At the r2SCAN+rVV10 level, the cesium copper niobium telluride Cs₂Cu₂NbTe₄ in C222 shows a Nb-site μ_spin magnitude (incl. SOC) of 0.59 μ_B.
According to r2SCAN+U, the thallium titanium fluoride TlTiF₄ in C2/c has a Ti-site μ_spin magnitude (incl. SOC) of 0.70 μ_B.
According to r2SCAN+rVV10, the potassium silver plutonium sulfide K₃AgPu₂S₆ in C2/m has a Pu-site μ_spin magnitude (incl. SOC) of 3.84 μ_B and a total spin magnetic moment with spin-orbit coupling of 7.73 μB per formula unit.
At the r2SCAN+U level, Rb2LaPuO6 in Fm-3m shows a Pu-site μ_spin magnitude (incl. SOC) of 1.16 μ_B.
At the r2SCAN+rVV10 level, the lead gold chloride Pb₅AuCl₁₂ in C2/m shows an Au-site μ_spin magnitude (incl. SOC) of 0.44 μ_B.
According to r2SCAN, VPt6Au in P4/mmm has a V-site μ_spin magnitude (incl. SOC) of 1.24 μ_B.
According to r2SCAN+U, double perovskite OsFeCa₂O₆ has a Fe-site μ_spin magnitude (incl. SOC) of 3.93 μ_B, an Os-site μ_spin magnitude (incl. SOC) of 1.22 μ_B and a total spin magnetic moment with spin-orbit coupling of 2.09 μB per formula unit.
At the r2SCAN+rVV10 level, Mn5Te8 in P-3m1 shows a Mn-site μ_spin magnitude (incl. SOC) of 4.00 μ_B, a Te-site μ_spin magnitude (incl. SOC) of 0.14 μ_B and a total spin magnetic moment with spin-orbit coupling of 19.22 μB per formula unit.
According to r2SCAN+U, the yttrium iron iridium oxide Y₂FeIrO₇ in Imma has a Fe-site μ_spin magnitude (incl. SOC) of 3.93 μ_B, an Ir-site μ_spin magnitude (incl. SOC) of 0.73 μ_B and a total spin magnetic moment with spin-orbit coupling of 3.12 μB per formula unit.
At the r2SCAN+U level, the cesium lithium plutonium chloride CsLiPuCl₅ in C2/c shows a Pu-site μ_spin magnitude (incl. SOC) of 4.57 μ_B and a total spin magnetic moment with spin-orbit coupling of 4.86 μB per formula unit.
According to r2SCAN+rVV10, RbAmTe2 in P63/mmc has an Am-site μ_spin magnitude (incl. SOC) of 6.00 μ_B and a Te-site μ_spin magnitude (incl. SOC) of 0.14 μ_B.
At the r2SCAN+U level, the rubidium thallium iron oxide Rb₂TlFeO₄ in I4̄ shows a Fe-site μ_spin magnitude (incl. SOC) of 3.74 μ_B.
At the r2SCAN level, MnRuIrAl in F-43m shows a Mn-site μ_spin magnitude (incl. SOC) of 3.43 μ_B.
According to r2SCAN+U+rVV10, Tutton salt Tl₂Mn(SO₄)₂·6H₂O has a Mn-site μ_spin magnitude (incl. SOC) of 4.27 μ_B and a total spin magnetic moment with spin-orbit coupling of 5.00 μB per formula unit.
According to r2SCAN, the uranium ruthenium sulfide URuS₃ in Pnma has a U-site μ_spin magnitude (incl. SOC) of 1.78 μ_B.
According to r2SCAN, InGdTeO₆ in P312 has a Gd-site μ_spin magnitude (incl. SOC) of 6.85 μ_B and a total spin magnetic moment with spin-orbit coupling of 6.97 μB per formula unit.